## gaseous CF2ClBr, name: bromochlorodifluoromethane
CCSD(T)//ωB97X-D3(BJ) results
remark: not checked against measurements
electron affinity (adiabatic): 1.00 eV

## gaseous BMe(NH2), name: amido(methyl)boron
CCSD(T)//ωB97X-D3(BJ) results
remark: not checked against measurements; more diffuse functions might bind the anion more
electron affinity (adiabatic): 0.12 eV
vertical detachment energy (VDE) of the anion: 0.28 eV